Simulation summary

rhombohedral CaAl₂ZrO₆ in R32 was studied in HSE06 hybrid DFT, where its formation energy equals -3.17 eV/atom.
Within PET-OMat-S (machine-learned potential), trigonal Ga₂Al₄As₅P in P3m1 is found to have a formation energy of -0.44 eV/atom.
tetragonal Y₂NbVO₈ in I4̄m2 was studied in HSE06 hybrid DFT, where its formation energy equals -3.24 eV/atom.
rhombohedral TaWTi₃C₅ in R3m was studied in mBEEF (remark: doubtful: it includes the strain energy of another functional's geometry), where its formation energy equals -0.69 eV/atom.
Within r2SCAN+SOC, Cu3Ag in I4/mmm is found to have a formation energy of 0.10 eV/atom.
Within r2SCAN meta-GGA, tetragonal Mg₄InSe₅ in I4/mmm is found to have a formation energy of -1.25 eV/atom.
NiPtCu12 in P-1 was studied in r2SCAN meta-GGA, where its formation energy equals -0.03 eV/atom.
CuGa2Te4 in Aem2 was studied in HSE06 hybrid DFT (remark: doubtful: it includes the strain energy of another functional's geometry), where its formation energy equals -0.31 eV/atom.
triclinic ordered Ta₁.₅Nb₀.₅SnO₆ in P1 was studied in DFT (PBEsol), where its formation energy equals -2.54 eV/atom.
Within HSE06 hybrid DFT, rhombohedral FrCrSe₂ in R3̄m is found to have a formation energy of -0.97 eV/atom.
Within PBEsol+D3(BJ), trigonal In₂Al₄P₃Sb₃ in P3m1 (remark: doubtful: it includes the strain energy of another functional's geometry) is found to have a formation energy of -0.12 eV/atom.
tetragonal SrAu₄Bi₄ in I4/m was studied in PET-OMat-S (machine-learned potential), where its formation energy equals -0.25 eV/atom.
Within HSE06 hybrid DFT, tetragonal Ti₃WRu₃Co in P4mm (remark: doubtful: it includes the strain energy of another functional's geometry) is found to have a formation energy of -0.66 eV/atom.
MoNbS4 in Pmmn was studied in r2SCAN+D3(BJ), where its formation energy equals -1.16 eV/atom.
BaSrLi2P2 in P-3m1 was studied in MACE-MPA-0 (machine-learned potential), where its formation energy equals -0.95 eV/atom.
Mn8Te3Se5 in Cm was studied in SOGGA (remark: not the ground state; doubtful: it includes the strain energy of another functional's geometry), where its formation energy equals -0.06 eV/atom.